Computed values

Formula; Space group; Case; Functional; Remark; Surface energy [J/m²]
Sc₄RhPd₂Ga; R-3m; (10-10) surface plane, 5.3 Å thin film; HISS; doubtful: it includes the strain energy of another functional's geometry; 1.54
YScGa; P4/nmm; (100) surface plane, 6.4 Å thin film; HSEsol; doubtful: it includes the strain energy of another functional's geometry; 1.34
RuNi; P3m1; (11-20) surface plane, 3.9 Å thin film; DFT-HSE06; doubtful: it includes the strain energy of another functional's geometry; 2.05
Ge₅SSe₃Te; R3m; (11-20) surface plane, 7.9 Å thin film; BLYP; doubtful: it includes the strain energy of another functional's geometry; 0.02
ScB₄; P4/mbm; (100) surface plane, 6.9 Å thin film; DFT-PBEsol; -; 2.59
SrRu2Ge2; I4/mmm; (100) surface, 8.6 Å film; DFT-r2SCAN; -; 1.70
YAuO; P4/nmm; (100) surface plane, 7.6 Å thin film; MACE-MPA-0 (machine-learned potential); -; 0.91
antifluorite Mg₂Ge; Fm-3m; (110) surface plane, 11.2 Å thin film; rSCAN; doubtful: it includes the strain energy of another functional's geometry; 0.87
Ti₃AsSe₃; P6₃/m; (0001) surface plane, 8.8 Å thin film; TM; doubtful: it includes the strain energy of another functional's geometry; 1.12
D022 NbAl₃; I4/mmm; (100) surface plane, 3.8 Å thin film; DFT-r2SCAN; -; 2.17
InHBr; C2/m; (001) surface plane, 17.9 Å thin film; DFT-HSE06; doubtful: it includes the strain energy of another functional's geometry; 0.06
K₂SCl₄Br₂; I4/m; (101) surface plane, 5.7 Å thin film; DFT-HSE06; -; 0.06
TiPtSi₂; Pmn2₁; (010) surface plane, 11.1 Å thin film; r²SCAN+SOC; doubtful: it includes the strain energy of another functional's geometry; 1.63
PdAu₆In₂; C2/m; (100) surface plane, 8.9 Å thin film; DFT-PBEsol; -; 1.03
Mg2AuGaSe4; I-42m; (100) surface, 11.9 Å film; DFT (LDA); doubtful: it includes the strain energy of another functional's geometry; 0.74
Sc₄GeO₈; C2/m; (100) surface plane, 10.1 Å thin film; DFT-HSE06; -; 1.22
TiFe₂Al₅; I4/mmm; (100) surface plane, 7.8 Å thin film; DFT-r2SCAN; -; 1.82
ZrTi₂C₃; I4/mmm; (110) surface plane, 6.7 Å thin film; PET-MAD-S 1.6 (machine-learned potential); -; 1.81
CoPtCu₄; P-3m1; (11-20) surface plane, 7.8 Å thin film; DFT-r2SCAN; -; 1.87
Ti₆Ta₂Mo; P-3; (0001) surface plane, 11.2 Å thin film; DFT-r2SCAN; doubtful: it includes the strain energy of another functional's geometry; 2.32
Tl2HSBr; P21/m; (100) surface, 6.0 Å film; r²SCAN+rVV10+SOC; doubtful: it includes the strain energy of another functional's geometry; 0.19
GaAl₃As₃Sb; P3m1; (11-20) surface plane, 6.1 Å thin film; DFT-HSE06; -; 0.64
NbCu2; P63/mmc; (10-10) surface, 12.5 Å film; r²SCAN+SOC; doubtful: it includes the strain energy of another functional's geometry; 2.05
Pb₂HgO₂Cl₂; C2/m; (010) surface plane, 5.8 Å thin film; DFT-r2SCAN; -; 0.38